Simulation summary

With r2SCAN meta-GGA, we obtain for Rh5SrP2 (space group Immm) a ΔH_f of -0.77 eV atom⁻¹.
Calculations on Ca6TeSe5 (space group C2/m) with r2SCAN with spin–orbit coupling yield a spin-orbit split-off energy of 0.52 eV, a VB spin splitting of 0.00 meV, a linear-in-k valence-band spin-splitting parameter of 0.00 eV Å, a spin splitting of the conduction band of 0.00 meV and a spin-splitting parameter α of the conduction band of 0.00 eV Å.